Crystal; Symmetry; Theory; Refractive index at 589 nm with excitons; observed
Zn3BPO7; Cm; HSE06+BSE; 1.765; -
MgGaAlO4; Imma; G0W0+BSE; 1.796; -
TaNbSbO7F; Amm2; HSE06+BSE; 2.280; -
BeZnTeSe; Pmc21; HSE06+BSE; 2.913; -
zinc metasilicate; R3c; HSE06+BSE; 1.885; ZnSiO3 (amorphous): refractive index = 1.65 (at 589 nm)
MgGa2HfO6; R3; HSE06+BSE; 2.063; -
Ba4HfZrO8; Cmmm; HSE06+BSE; 2.147; -
Sb2ScAlO6; R3m; HSE06+BSE; 2.336; -
strontium thiogallate; I422; HSE06+BSE; 2.480; -
LiNbO3-type zinc metagermanate; R3c; HSE06+BSE; 2.038; -
Mg2Sn3O8; C2/m; G0W0+BSE; 1.882; -